Calculated properties

crystal, case, functional, remark, Bader charge on the attacked Al atom [e], Bader charge on the leaving O atom [e], Bader charge of the molecule-derived attacking H [e], net atomic charge of the transferred H from Bader analysis [e]
Al2O3 with an amorphous structure, "reaction Al-O + H2 → Al-H + H-O of one molecule with one Al-O bond, at one 1.83 Å bond picked for a low transition state and for a low product, with the attacked Al bonded to 5 O, and the leaving O to 3 Al at angles of 118° and 148° to the bond, at the transition state", r2SCAN+rVV10, a learned potential made the glass; other bonds change too, 2.50, -1.55, -0.51, 0.40